DFT results

Within PBE, a (110) slab of ZnMgO$_{2}$ (around 8 Å thick, {100} surface in the parent cubic setting, substitutional Sn on the outermost Zn sites) is found to have a calculated minimum vertical band gap of 2.606 eV.

Within MEAM (force field), the (010) surface of MoPt2-type Pt$_{2}$V (5.7 Å thick layer) is found to have a surface energy γ of 2.70 J/m^2.

CoSi (cobalt monosilicide) in Pnma was studied in rSCAN, where its N(E) within ~0.4 eV of E$_{F}$ equals 0.481 states/eV per atom.

Within PBE+D3, an atomically thin sheet of BiSbTe$_{3}$ in R3m (3-layer) (remark: doubtful) is found to have an IP of 4.82 eV.

Within r2SCAN, a neutral La vacancy in MgLaGa in P31m (27-atom cell) is found to have a mean radial displacement of the defect's first coordination shell (positive outward) of -0.021 Å and a max. displacement of host atoms of 0.154 Å.

Within revPBE+D3(BJ), an atomically thin sheet of Sn$_{4}$TeS$_{3}$Se$_{4}$ in P3m1 (1L) is found to have an electron affinity of 5.17 eV.

Bi$_{3}$Cs$_{12}$Sb in Pm-3m was studied in PBE (remark: doubtful: the cell and its end members may not have kept one structure), where its enthalpy of mixing ΔH$_{mix}$ from the Fm-3m end members Cs$_{3}$Sb and Cs$_{3}$Bi equals 0.504 meV atom⁻¹.

Within PBE, the (001) surface of Co (cobalt) in Fm-3m (10.4 Å thick layer) is found to have a N(E) within ~0.2 eV of E$_{F}$ of 1.115 states/eV per atom, a spin polarization near the Fermi level of -74.35 % and a maximum site-projected spin moment of 1.828 μ_B.